Calculated properties

Q: What does DFT (PBEsol) give for V₃WRu₂ intermetallic (space group P4/mmm) (remark: without LO-TO splitting)?
A: The highest optical phonon frequency at Γ is 297 cm-1.

Q: What does PET-MAD-S 1.6 (machine-learned potential) give for the tantalum zirconium nitride Ta₂ZrN₃ (space group P6₃/mmc)?
A: The VRH shear modulus G is 168.3 GPa, the E_VRH is 411.9 GPa, the elastic constant C11 is 411.9 GPa, the elastic constant C12 is 105.8 GPa, the elastic constant C13 is 182.7 GPa and the elastic constant C33 is 502.3 GPa.

Task: estimate the DFT (r2SCAN) result for the cadmium tin sulfide Cd₄SnS₅ (space group I4/mmm) (at 0.5 GPa) (remark: without LO-TO splitting).
Answer: highest optical phonon frequency at Γ 271 cm-1

Q: What does PET-OMat-S (machine-learned potential) give for Zn₄IrCu intermetallic (space group I4/mmm)?
A: The bulk modulus B0 is 99 GPa.